With r2SCAN with dielectric-dependent hybrid r2SCAN band edges, we obtain for epitaxial HfO2 on Si(001), with 4 added O atoms (remark: this method failed its lab check) a hole barrier of 4.86 eV and a photoemission threshold of 1.50 eV.